When an H atom (neighbours Zn at 1.62 Å (which has 3 O), Ga at 1.83 Å (5 O); nearest O at 2.48 and 2.58 Å) at interstitial H (charge -1; as H on metal; nearest metals Zn at 1.6 Å, Ga at 1.8 Å, Ga at 2.7 Å, In at 3.1 Å and Ga at 3.3 Å) in InGaZnO4 in the amorphous phase is calculated with HSE06 on r2SCAN geometries (remark: such values missed their lab check, which had only other elements; a learned potential made the glass; usually not the lowest form at this charge), the NQCC C_Q for ²H is 0.069 MHz and the electric field gradient asymmetry parameter is 0.27.